1. Br2 Cl1 In1 Pb1 (space group Cmcm, orthorhombic): r2SCAN+rVV10 n(Pb 6s) per atom summed over filled states 2.0, normalized first moment of the occupied Pb 6s projected density of states about the VBM -6.87 eV, n(Pb 6p) per atom summed over filled states 1.3, n(In 5s) per atom summed over filled states 1.9, normalized first moment of the occupied In 5s projected density of states about the VBM -2.13 eV, n(In 5p) per atom summed over filled states 0.8
2. Al2 Cd1 O6 Si1 (space group C2/c, monoclinic): DFT-r2SCAN n(O 2p) per atom summed over filled states 5.2, normalized first moment of the occupied O 2p projected density of states about the VBM -2.77 eV
3. Au6 In1 Y1 (space group C2/m, monoclinic): DFT-r2SCAN n(In 5p) per atom summed over filled states 2.5, occupied In 5p band center relative to the Fermi level -4.01 eV
4. Cs3 H1 Te1 (space group Pm3̄m, cubic): r2SCAN+rVV10 n(Cs 5p) per atom summed over filled states 6.0, normalized first moment of the occupied Cs 5p projected density of states about the VBM -8.77 eV, n(H 1s) per atom summed over filled states 1.7, normalized first moment of the occupied H 1s projected density of states about the VBM -1.10 eV, n(Te 5s) per atom summed over filled states 1.8, normalized first moment of the occupied Te 5s projected density of states about the VBM -8.87 eV